Computed values

compound	symmetry	method	elastic constant C13 [GPa]	elastic constant C33 [GPa]	elastic constant C44 [GPa]	largest spin moment on one atom [μB]	Poisson's ratio (Hill average)	longitudinal speed of sound in a polycrystal [km/s]
tetragonal CrCu₂Pd	P4/mmm	HSE	107.2	150.3	77.75	3.938	0.324	4.652